First-principles data

Crystal & Space group & Case & Functional & Remark & Average DOS within approximately ±0.4 eV of the Fermi level [states/eV per atom] \\
\hline
cubic YGa3 & Pm-3m & point defect Ca(Y), substituted fraction x = 1/8 & r2SCAN meta-GGA & doubtful & 0.357 \\
tetragonal BaBi4O6Br2 & I4/mmm & point defect N(O) (next to 2 Bi), substituted fraction x = 1/12 & PBEsol+D3(BJ) & - & 0.201 \\